Relaxed structures from a DFT study of interstitial Zn at the Ga core of the 30° Shockley partial in GaP (F-43m)

They can include metastable forms and reference structures, such as a clean host or a free molecule. Learned potentials proposed many of the starting structures, and made any amorphous part.

The defect in the perfect supercell (Ga288P288Zn, charge -2), relaxed in r2SCAN:
577
Lattice="20.0321 -18.8864 0 20.0321 18.8864 0 0 0 15.4207" pbc="T T T"
P 15.585 -13.371 -0.001
P 26.606 -7.116 0.003
Ga 28.799 -6.335 0.016
P 28.898 -3.909 0.007
P 35.613 -3.933 0.004
Ga 24.477 -3.148 -0.001
Ga 31.152 -3.006 0.013
P 24.484 -0.787 -0.001
P 37.841 -0.788 -0.001
P 31.158 -0.678 0.006
Ga 0.003 -0.003 -0.001
Ga 26.707 0.006 0
Ga 33.411 0.028 -0.001
P 26.709 2.366 -0.001
P 33.395 2.382 -0.001
Ga 28.933 3.157 -0.001
Ga 35.622 3.158 -0.001
P 28.935 5.516 -0.002
Ga 31.163 6.298 -0.001
P 11.128 8.655 0.003
Ga 17.808 15.737 -0.001
Ga 18.922 -15.739 1.927
P 18.919 -13.379 1.927
P 25.594 -13.384 1.926
Ga 14.469 -12.588 1.927
Ga 21.144 -12.594 1.926
P 14.468 -10.229 1.927
P 21.14 -10.234 1.927
P 27.813 -10.24 1.927
Ga 10.018 -9.442 1.926
Ga 16.693 -9.444 1.926
Ga 23.365 -9.449 1.929
P 10.019 -7.082 1.925
P 16.691 -7.084 1.926
P 23.345 -7.087 1.934
Ga 12.243 -6.295 1.925
Ga 18.916 -6.298 1.926
Ga 25.56 -6.295 1.948
P 5.568 -3.934 1.926
P 12.243 -3.935 1.925
P 18.918 -3.938 1.925
P 25.582 -3.935 1.932
Ga 7.793 -3.147 1.925
Ga 14.469 -3.149 1.925
Ga 21.143 -3.15 1.926
Ga 27.801 -3.133 1.941
Ga 34.515 -3.135 1.94
P 1.116 -0.788 1.927
P 7.793 -0.787 1.926
P 14.469 -0.789 1.924
P 21.146 -0.789 1.924
P 27.818 -0.773 1.933
P 34.506 -0.776 1.928
Ga 3.341 -0.002 1.926
Ga 10.018 -0.001 1.925
Ga 16.696 -0.004 1.923
Ga 23.372 -0.001 1.926
Ga 30.035 0.036 1.95
Ga 36.732 0.004 1.926
P 3.339 2.358 1.926
P 10.018 2.358 1.925
P 16.697 2.355 1.922
P 23.373 2.36 1.925
P 30.043 2.387 1.936
P 36.729 2.365 1.927
Ga 5.565 3.143 1.926
Ga 12.244 3.144 1.924
Ga 18.922 3.144 1.923
Ga 25.597 3.15 1.927
Ga 32.276 3.156 1.929
P 12.245 5.504 1.924
P 18.923 5.505 1.921
P 25.598 5.511 1.925
P 32.275 5.515 1.928
Ga 7.788 6.287 1.925
Ga 14.474 6.284 1.924
Ga 21.148 6.293 1.923
Ga 27.823 6.3 1.926
P 14.476 8.642 1.924
P 21.15 8.655 1.922
P 27.824 8.66 1.925
Ga 10.009 9.424 1.94
Ga 16.699 9.439 1.923
Ga 23.374 9.443 1.924
P 16.71 11.801 1.925
P 23.377 11.804 1.924
Ga 18.932 12.589 1.925
Ga 25.601 12.592 1.925
P 18.925 14.951 1.925
Ga 21.149 15.738 1.925
P 30.028 -7.105 1.959
Ga 32.327 -6.335 2.033
P 32.288 -3.908 1.959
P 15.588 5.497 3.85
Ga 17.811 6.29 3.849
P 17.814 8.651 3.848
Ga 20.038 9.441 3.85
P 20.035 -16.527 3.854
Ga 22.261 -15.741 3.854
P 15.581 -13.378 3.854
P 22.259 -13.38 3.854
Ga 17.807 -12.594 3.854
Ga 24.484 -12.595 3.854
P 11.13 -10.228 3.854
P 17.805 -10.233 3.854
P 24.481 -10.233 3.855
Ga 13.356 -9.443 3.854
Ga 20.03 -9.447 3.855
Ga 26.705 -9.446 3.855
P 13.355 -7.083 3.853
P 20.022 -7.086 3.856
P 26.695 -7.084 3.859
Ga 8.908 -6.295 3.852
Ga 15.58 -6.298 3.853
Ga 22.242 -6.297 3.861
Ga 28.918 -6.3 3.876
P 8.906 -3.935 3.853
P 15.581 -3.937 3.852
P 22.251 -3.936 3.856
P 28.933 -3.933 3.856
P 35.624 -3.936 3.86
Ga 17.806 -3.152 3.852
Ga 4.456 -3.148 3.853
Ga 11.132 -3.149 3.853
Ga 24.474 -3.147 3.86
Ga 31.159 -3.13 3.877
P 4.455 -0.787 3.854
P 11.132 -0.789 3.853
P 17.809 -0.792 3.85
P 24.481 -0.785 3.856
P 31.157 -0.772 3.861
P 37.842 -0.787 3.854
Ga 0.004 -0.001 3.854
Ga 6.681 -0.002 3.853
Ga 13.357 -0.004 3.852
Ga 20.032 -0.003 3.851
Ga 26.705 0.008 3.861
Ga 33.388 0.005 3.856
P 6.68 2.359 3.853
P 13.358 2.357 3.852
P 20.035 2.358 3.85
P 26.707 2.368 3.857
P 33.387 2.365 3.856
Ga 8.906 3.144 3.853
Ga 15.584 3.139 3.85
Ga 22.259 3.147 3.851
Ga 35.615 3.148 3.855
Ga 28.93 3.163 3.863
P 8.906 5.505 3.853
P 22.261 5.507 3.85
P 28.933 5.52 3.858
Ga 11.134 6.286 3.855
Ga 24.485 6.297 3.852
Ga 31.162 6.299 3.855
P 11.135 8.646 3.86
P 24.488 8.657 3.851
Ga 13.367 9.41 3.859
Ga 26.712 9.445 3.853
P 13.406 11.769 3.919
P 20.045 11.802 3.851
P 26.715 11.806 3.851
Ga 15.617 12.591 3.86
Ga 22.268 12.591 3.852
P 22.263 14.952 3.853
Ga 17.817 15.738 3.856
Ga 18.92 -15.74 5.781
P 18.92 -13.38 5.782
P 25.599 -13.379 5.781
Ga 14.467 -12.591 5.782
Ga 21.145 -12.593 5.782
P 14.467 -10.231 5.782
P 21.143 -10.233 5.782
P 27.824 -10.231 5.781
Ga 10.017 -9.441 5.781
Ga 16.692 -9.445 5.782
Ga 23.369 -9.445 5.783
P 10.018 -7.081 5.781
P 16.688 -7.084 5.782
P 23.363 -7.084 5.784
P 30.051 -7.084 5.79
Ga 12.242 -6.295 5.781
Ga 18.912 -6.297 5.783
Ga 25.588 -6.295 5.787
Ga 32.276 -6.297 5.79
P 5.569 -3.933 5.78
P 12.242 -3.936 5.78
P 18.916 -3.937 5.781
P 25.594 -3.934 5.783
P 32.276 -3.936 5.79
Ga 14.468 -3.15 5.78
Ga 34.504 -3.151 5.785
Ga 7.794 -3.147 5.78
Ga 21.141 -3.149 5.783
Ga 27.822 -3.148 5.784
P 1.117 -0.787 5.782
P 7.793 -0.787 5.781
P 14.469 -0.791 5.779
P 21.144 -0.788 5.781
P 27.821 -0.785 5.784
P 34.501 -0.788 5.782
Ga 3.342 0 5.781
Ga 10.019 -0.001 5.78
Ga 16.697 -0.009 5.777
Ga 23.369 0 5.782
Ga 30.044 0.008 5.788
Ga 36.727 -0.002 5.782
P 16.699 2.349 5.775
P 3.341 2.361 5.782
P 10.019 2.358 5.78
P 23.37 2.361 5.781
P 30.046 2.369 5.785
P 36.727 2.359 5.782
Ga 5.567 3.147 5.781
Ga 12.246 3.141 5.78
Ga 18.923 3.142 5.777
Ga 32.273 3.15 5.784
Ga 25.595 3.151 5.784
P 12.247 5.501 5.782
P 18.926 5.502 5.775
P 25.597 5.512 5.782
P 32.274 5.51 5.783
Ga 7.793 6.294 5.78
Ga 14.477 6.276 5.779
Ga 21.15 6.292 5.777
Ga 27.82 6.303 5.784
P 14.483 8.634 5.781
P 21.154 8.653 5.776
P 27.823 8.662 5.782
Ga 10.02 9.44 5.784
Ga 16.705 9.435 5.777
Ga 23.377 9.443 5.778
P 16.72 11.797 5.782
P 23.384 11.804 5.777
Ga 18.94 12.588 5.781
Ga 25.605 12.593 5.779
P 18.929 14.95 5.783
Ga 21.152 15.739 5.782
P 20.034 -16.527 7.709
Ga 22.261 -15.741 7.709
P 15.581 -13.38 7.709
P 22.26 -13.379 7.709
Ga 17.807 -12.594 7.709
Ga 24.486 -12.593 7.708
P 11.129 -10.229 7.709
P 17.806 -10.233 7.708
P 24.485 -10.231 7.709
Ga 13.355 -9.444 7.709
Ga 20.031 -9.446 7.709
Ga 26.711 -9.444 7.709
P 13.353 -7.084 7.708
P 20.026 -7.085 7.708
P 26.708 -7.082 7.71
Ga 8.907 -6.295 7.709
Ga 15.578 -6.298 7.708
Ga 22.25 -6.297 7.709
Ga 28.935 -6.295 7.716
P 8.906 -3.935 7.708
P 15.579 -3.937 7.708
P 22.255 -3.935 7.709
P 28.934 -3.934 7.713
P 35.618 -3.937 7.71
Ga 17.804 -3.151 7.708
Ga 4.459 -3.147 7.708
Ga 11.131 -3.15 7.708
Ga 24.48 -3.147 7.71
Ga 31.161 -3.148 7.716
P 4.456 -0.786 7.708
P 11.131 -0.79 7.708
P 17.807 -0.791 7.707
P 24.482 -0.786 7.709
P 31.16 -0.786 7.711
P 37.841 -0.789 7.709
Ga 0.003 -0.002 7.709
Ga 6.682 0 7.708
Ga 13.357 -0.006 7.707
Ga 20.031 -0.002 7.708
Ga 26.707 0.002 7.71
Ga 33.387 -0.001 7.711
P 6.681 2.36 7.708
P 13.359 2.353 7.707
P 20.033 2.359 7.707
P 26.708 2.363 7.71
P 33.387 2.36 7.71
Ga 8.907 3.146 7.708
Ga 15.588 3.129 7.702
Ga 22.257 3.148 7.708
Ga 35.614 3.145 7.71
Ga 28.933 3.155 7.71
P 8.906 5.507 7.708
P 15.595 5.484 7.698
P 22.26 5.508 7.707
P 28.934 5.514 7.709
Ga 11.133 6.291 7.708
Ga 17.814 6.286 7.703
Ga 24.484 6.298 7.708
Ga 31.161 6.297 7.71
P 17.821 8.646 7.701
P 11.133 8.652 7.71
P 24.486 8.658 7.708
Ga 13.362 9.431 7.699
Ga 20.044 9.439 7.704
Ga 26.711 9.447 7.709
P 13.37 11.793 7.681
P 20.06 11.8 7.699
P 26.714 11.807 7.709
Ga 15.595 12.588 7.7
Ga 22.278 12.591 7.705
P 22.267 14.952 7.708
Ga 17.812 15.736 7.709
Ga 18.92 -15.741 9.636
P 18.919 -13.38 9.636
P 25.599 -13.378 9.636
Ga 14.467 -12.591 9.636
Ga 21.145 -12.593 9.636
P 14.467 -10.231 9.636
P 21.144 -10.232 9.636
P 27.825 -10.23 9.636
Ga 10.017 -9.441 9.636
Ga 16.692 -9.445 9.636
Ga 23.369 -9.445 9.636
P 10.018 -7.081 9.636
P 16.689 -7.084 9.635
P 23.363 -7.084 9.634
P 30.055 -7.082 9.637
Ga 12.242 -6.295 9.636
Ga 18.913 -6.297 9.634
Ga 25.588 -6.296 9.633
Ga 32.287 -6.306 9.589
P 5.569 -3.934 9.637
P 12.243 -3.935 9.636
P 18.916 -3.937 9.635
P 25.594 -3.935 9.636
P 32.277 -3.942 9.637
Ga 34.502 -3.153 9.638
Ga 7.793 -3.147 9.636
Ga 14.468 -3.15 9.636
Ga 21.141 -3.149 9.634
Ga 27.821 -3.147 9.64
P 1.118 -0.786 9.636
P 7.793 -0.787 9.636
P 14.469 -0.79 9.636
P 21.144 -0.788 9.635
P 27.821 -0.785 9.637
P 34.501 -0.79 9.638
Ga 3.342 0.001 9.636
Ga 10.018 -0.002 9.635
Ga 16.696 -0.006 9.636
Ga 23.37 0 9.636
Ga 30.046 0.007 9.634
Ga 36.726 -0.003 9.637
P 3.342 2.361 9.636
P 10.018 2.358 9.635
P 16.698 2.353 9.635
P 23.371 2.361 9.635
P 30.047 2.368 9.635
P 36.727 2.359 9.637
Ga 5.567 3.148 9.636
Ga 12.245 3.141 9.634
Ga 18.922 3.143 9.635
Ga 32.274 3.149 9.636
Ga 25.595 3.15 9.635
P 12.247 5.5 9.633
P 18.924 5.504 9.634
P 25.597 5.511 9.636
P 32.274 5.51 9.636
Ga 7.793 6.295 9.636
Ga 14.482 6.265 9.619
Ga 21.149 6.293 9.635
Ga 27.821 6.302 9.635
P 14.492 8.615 9.605
P 21.151 8.654 9.635
P 27.823 8.661 9.636
Ga 10.022 9.442 9.638
Ga 16.708 9.432 9.625
Ga 23.375 9.443 9.636
P 16.74 11.795 9.606
P 23.38 11.804 9.637
Ga 18.952 12.588 9.62
Ga 25.602 12.593 9.637
P 18.929 14.95 9.634
Ga 21.152 15.739 9.635
P 13.46 11.728 11.396
Ga 13.382 9.396 11.522
Ga 15.633 12.581 11.524
P 20.035 -16.527 11.563
Ga 22.261 -15.741 11.563
P 15.581 -13.378 11.563
P 22.259 -13.38 11.563
Ga 17.807 -12.593 11.563
Ga 24.484 -12.594 11.563
P 11.13 -10.228 11.563
P 17.805 -10.232 11.563
P 24.483 -10.233 11.563
Ga 13.356 -9.443 11.564
Ga 20.03 -9.447 11.562
Ga 26.708 -9.445 11.563
P 13.355 -7.083 11.563
P 20.023 -7.086 11.56
P 26.698 -7.083 11.559
Ga 8.907 -6.295 11.564
Ga 15.58 -6.297 11.563
Ga 22.244 -6.297 11.557
Ga 28.924 -6.295 11.557
P 8.906 -3.935 11.564
P 15.581 -3.937 11.563
P 22.252 -3.936 11.561
P 28.931 -3.931 11.57
P 35.621 -3.942 11.561
Ga 17.806 -3.151 11.563
Ga 4.456 -3.148 11.564
Ga 11.132 -3.149 11.564
Ga 24.476 -3.147 11.559
Ga 31.157 -3.138 11.558
P 4.455 -0.787 11.564
P 11.131 -0.788 11.563
P 17.808 -0.791 11.563
P 24.482 -0.786 11.563
P 31.158 -0.777 11.56
P 37.842 -0.788 11.564
Ga 0.004 -0.002 11.563
Ga 6.681 -0.002 11.563
Ga 13.357 -0.003 11.563
Ga 20.032 -0.002 11.563
Ga 26.706 0.007 11.56
Ga 33.388 0.002 11.564
P 6.68 2.359 11.563
P 13.357 2.357 11.563
P 20.034 2.359 11.563
P 26.708 2.367 11.562
P 33.388 2.363 11.564
Ga 8.906 3.145 11.562
Ga 15.584 3.14 11.562
Ga 22.258 3.147 11.563
Ga 35.615 3.147 11.564
Ga 28.932 3.161 11.559
P 8.906 5.505 11.563
P 15.586 5.499 11.559
P 22.26 5.508 11.563
P 28.934 5.518 11.562
Ga 11.133 6.291 11.56
Ga 17.808 6.292 11.56
Ga 24.485 6.297 11.563
Ga 31.162 6.298 11.563
P 11.139 8.65 11.561
P 17.811 8.653 11.56
P 24.487 8.657 11.563
Ga 20.036 9.442 11.561
Ga 26.712 9.445 11.564
P 20.043 11.803 11.56
P 26.714 11.806 11.564
Ga 22.266 12.591 11.563
P 22.262 14.952 11.564
Ga 17.812 15.736 11.561
Zn 32.441 -6.414 13.219
Ga 18.922 -15.738 13.491
P 18.92 -13.378 13.491
P 25.593 -13.385 13.491
Ga 14.469 -12.589 13.491
Ga 21.144 -12.593 13.491
P 14.468 -10.229 13.491
P 21.141 -10.233 13.49
P 27.817 -10.242 13.49
Ga 10.017 -9.442 13.491
Ga 16.693 -9.444 13.491
Ga 23.366 -9.448 13.488
P 10.018 -7.082 13.492
P 16.691 -7.084 13.491
P 23.349 -7.086 13.485
P 30.029 -7.106 13.468
Ga 12.243 -6.295 13.491
Ga 18.916 -6.297 13.49
Ga 25.566 -6.296 13.472
P 5.568 -3.934 13.492
P 12.243 -3.935 13.491
P 18.918 -3.937 13.49
P 25.584 -3.936 13.488
P 32.291 -3.91 13.469
Ga 7.793 -3.147 13.491
Ga 14.468 -3.149 13.491
Ga 21.143 -3.149 13.49
Ga 27.803 -3.135 13.489
Ga 34.514 -3.14 13.49
P 1.115 -0.789 13.492
P 7.793 -0.787 13.491
P 14.469 -0.789 13.491
P 21.146 -0.789 13.49
P 27.819 -0.775 13.489
P 34.508 -0.778 13.492
Ga 3.34 -0.002 13.491
Ga 10.018 -0.001 13.491
Ga 16.696 -0.004 13.49
Ga 23.372 -0.001 13.491
Ga 30.038 0.028 13.474
Ga 36.732 0.005 13.492
P 3.339 2.358 13.491
P 10.018 2.359 13.49
P 16.697 2.355 13.489
P 23.372 2.36 13.491
P 30.045 2.383 13.486
P 36.73 2.365 13.492
Ga 5.564 3.143 13.491
Ga 12.244 3.146 13.49
Ga 18.922 3.145 13.49
Ga 25.597 3.15 13.491
Ga 32.276 3.154 13.489
P 12.244 5.506 13.49
P 18.922 5.506 13.489
P 25.598 5.511 13.491
P 32.276 5.514 13.491
Ga 7.787 6.287 13.49
Ga 14.472 6.289 13.486
Ga 21.147 6.294 13.49
Ga 27.822 6.3 13.491
P 14.472 8.648 13.481
P 21.149 8.655 13.489
P 27.824 8.66 13.491
Ga 10.013 9.427 13.49
Ga 16.696 9.441 13.486
Ga 23.374 9.443 13.49
P 16.702 11.803 13.482
P 23.377 11.804 13.491
Ga 18.926 12.588 13.487
Ga 25.601 12.592 13.491
P 18.923 14.95 13.492
Ga 21.147 15.737 13.491
Ga 31.286 -5.596 15.185
P 20.032 -16.529 15.419
Ga 22.258 -15.745 15.419
P 22.253 -13.386 15.419
Ga 17.811 -12.589 15.419
Ga 24.477 -12.605 15.419
P 11.131 -10.228 15.419
P 17.807 -10.229 15.419
P 24.467 -10.246 15.419
Ga 26.691 -9.475 15.418
Ga 13.357 -9.443 15.419
Ga 20.032 -9.445 15.419
P 13.356 -7.083 15.419
P 20.027 -7.085 15.418
Ga 8.907 -6.295 15.419
Ga 15.58 -6.297 15.419
Ga 22.249 -6.296 15.418
P 8.906 -3.935 15.419
P 15.581 -3.937 15.418
P 22.254 -3.936 15.419
Ga 17.806 -3.151 15.418
Ga 4.455 -3.148 15.419
Ga 11.132 -3.149 15.418
P 4.454 -0.788 15.419
P 11.131 -0.788 15.418
P 17.808 -0.791 15.417
Ga 6.68 -0.002 15.419
Ga 13.357 -0.003 15.418
Ga 20.033 -0.002 15.418
P 6.679 2.358 15.419
P 13.357 2.358 15.417
P 20.034 2.359 15.417
Ga 8.906 3.144 15.418
Ga 15.583 3.143 15.416
Ga 22.259 3.147 15.418
P 8.905 5.505 15.418
P 15.584 5.503 15.415
P 22.26 5.508 15.417
Ga 11.13 6.294 15.418
Ga 17.808 6.293 15.415
Ga 24.485 6.297 15.418
P 17.809 8.655 15.414
P 24.487 8.657 15.418
Ga 13.361 9.428 15.418
Ga 20.035 9.443 15.416
Ga 26.712 9.445 15.419
P 13.387 11.781 15.417
P 20.039 11.803 15.416
P 26.713 11.805 15.418
Ga 15.597 12.59 15.419
Ga 22.264 12.591 15.417
P 22.262 14.951 15.418
